DFT results

PBEsol on HSE06 geometries predicts that substitutional Cl in diamond (C) (charge +1, spin 1, about C2v symmetry) (remark: such values missed their lab check; not corrected for spin contamination) has an electron spin dipole-dipole part of the fine-structure parameter D of 3315 MHz and a spin-spin ZFS parameter abs(ESS) of 821 MHz. PBEsol on HSE06 geometries gives a F interstitial adjacent to a Si vacancy in 4H-SiC (4H polytype, Si(h) site, q = 0, S = 3/2, symmetry ~Cs) (remark: such values missed their lab check; a state with opposed spins is lower; not HSE06's ground state; not corrected for spin contamination; values under 150 MHz may be the supercell's) an electron spin dipole-dipole part of the fine-structure parameter D of 1147 MHz and a spin-spin ZFS parameter abs(ESS) of 11 MHz.